First-principles data

At the hybrid DFT (HSE06) level, a La-on-Mo antisite (La_Mo) in La6MoO12 (space group No. 148) (remark: further charges may be stable) shows a transition level ε(-/3-) measured from the VBM of 0.84 eV and a transition level ε(-/3-) measured down from the CBM of 2.88 eV. At the r2SCAN+rVV10 with HSE06 band edges level, F substituting for Se (F_Se) in CdI2-type SnSe2 shows a transition level ε(+/0) measured from the VBM of 1.28 eV and a transition level ε(+/0) measured down from the CBM of 0.02 eV. At the DD-RSH-CAM level, Ga on Ge's site in BaGeSiS4 (space group P21/m) shows a transition level ε(+/-) measured from the VBM of 2.22 eV and a transition level ε(+/-) measured down from the CBM of 1.78 eV. At the hybrid DFT (HSE06) level, a Te vacancy defect (Vac_Te) in m-GaTe (4i Wyckoff site with reduced coordinates (0.34, 0, 0.32)) shows a transition level ε(2+/0) measured from the VBM of 0.11 eV, a transition level ε(2+/0) measured down from the CBM of 1.57 eV, a transition level ε(0/-) measured from the VBM of 0.93 eV, a transition level ε(0/-) measured down from the CBM of 0.75 eV, a transition level ε(-/2-) measured from the VBM of 1.17 eV and a transition level ε(-/2-) measured down from the CBM of 0.51 eV.